Computed values

Ta diffusion along the (21-31) twin boundary in hcp Ru; DFT-r2SCAN (remark: this method missed its lab check; may depend on the cell's width); energy barrier for Ta interstitial or interstitialcy migration along [-12-1-3]: 1.82 eV; migration barrier of the Ta interstitial or interstitialcy (in the plane, perpendicular to [-12-1-3]): 1.82 eV